DFT results

Compound & Method & Minimum interfacial distance [angstrom] & Interface dipole potential step ΔV [eV] \\
\hline
AgYTe2(001) with a bcc W(100) overlayer & r2SCAN+rVV10 & 2.78 & 0.16 \\
Pm-3m YAg(100) on Pnna GeAsSe(001) & r2SCAN+rVV10 & 2.70 & -1.74 \\